DFT results

Within GW (G₀W₀@r2SCAN), Se at the S position (site 3 of 4) in Ca₂GeS₄ [P2₁] (1 in 16) is found to have a calculated widest gap in the density of states around E_F of 4.024 eV and a calculated occupied-unoccupied gap of 4.024 eV.